Q: What does PET-OMAD-S (machine-learned potential) give for ordered Si0.5Ge0.2Sn0.3 (R3m)?
A: The lowest q = 0 optical phonon frequency ν_opt (minus sign if imaginary) is 12.74 cm⁻¹.

Q: What does RPBE give for Zn2SnO4 (Pbam) (remark: doubtful)?
A: The direction-averaged hole mass m_h (harmonic mean) is 4.445 mₑ.

Q: What does GFN1-xTB (tight binding) give for NbWMo2S8 (Pmm2) (remark: without LO-TO splitting)?
A: The ω_max(Γ) is 426 cm⁻¹.

Q: What does GFN1-xTB (tight binding) give for Ti8C5 (R-3m) (pressure: 8 GPa)?
A: The atomic volume is 11.5 Å³ per atom.

Task: estimate the DFT-PBEsol result for Cd2WMoO8 (P2) (uniaxial strain ∥ [001]: -2.4%) (remark: doubtful).
Answer: average electron effective mass 1.92 mₑ

Q: What does PET-MAD-S 1.6 (machine-learned potential) give for Ta5NbC3 (Cm) (biaxially strained by -1% in the (100) plane)?
A: The strain energy is 4.329 meV per atom and the average of the two in-plane principal stresses (tension taken as positive) is -4.963 GPa.

Task: estimate the WC result for Li4Fe3NiO8 (R-3m).
Answer: net magnetic moment μ 0.33 μ_B/atom

Q: What does PET-MAD-S 1.6+D3(BJ) (machine-learned potential) give for ordered In0.5Ga0.5Te (R3m)?
A: The Hill shear modulus is 14.85 GPa, the Hill Young's modulus E_H is 37.13 GPa, the C11 is 64.75 GPa, the C12 is 19.31 GPa, the C13 is 11.19 GPa and the C33 is 29.45 GPa.

Q: What does DFT (r2SCAN) give for CdHgZn2S4 (P3m1) (biaxially strained by +1% in the (0001) plane)?
A: The strain component in the direction normal to (0001) is -0.700 %.

Task: estimate the PBE+D3(BJ) result for TlGaSeTe (P3m1) (-3.6% biaxial strain parallel to (0001), zero out-of-plane strain).
Answer: strain energy 18.08 meV per atom and average of the two in-plane principal stresses (tension taken as positive) -2.942 GPa

Q: What does SevenNet-l3i5 (machine-learned potential) give for TiSiC2 (P3m1)?
A: The heat of formation is -0.17 eV per atom.

Q: What does PET-MAD-S 1.6 (machine-learned potential) give for MgCuSe2 (P3m1) (shear strain of +1.5% between the [11-20] and [0001] directions)?
A: The strain energy is 0.263 meV per atom and the τ is 0.213 GPa.